First-principles data

- Al2NP (space group P-6m2): PBE+D4 effective mass of electrons 0.14 m₀
- Sn3Ge3N8 (space group Pm), +2.25% biaxial strain in the (001) plane: DFT (PBEsol) effective mass of electrons 0.15 m₀
- BiMn<sub>2</sub>VO<sub>7</sub> (space group Cm, No. 8): DFT (PBE) effective mass of electrons 0.98 m₀
- RbLiTa<sub>2</sub>O<sub>6</sub> (space group Fm-3m, No. 225), on the lattice of CsLiTa2O6: DFT (PBE) effective mass of electrons 0.40 m₀
- LiAlS2 (space group R3m), on the lattice of LiAlSe2: PBE+D3(BJ) effective mass of electrons 0.27 m₀
- TiGeC<sub>2</sub> (space group P3m1, No. 156): DFT (PBEsol) effective mass of electrons 0.65 m₀
- BaSr<sub>2</sub>Ti<sub>3</sub>O<sub>9</sub> (space group P-3m1, No. 164), +2.25% biaxial strain in the (0001) plane: r2SCAN meta-GGA (remark: doubtful: the result may have an error that comes from the set-up or the analysis) effective mass of electrons 0.63 m₀
- Ga<sub>6</sub>PAs<sub>5</sub> (space group P3m1, No. 156), on the lattice of Al6PAs5: revPBE+D3 effective mass of electrons 0.05 m₀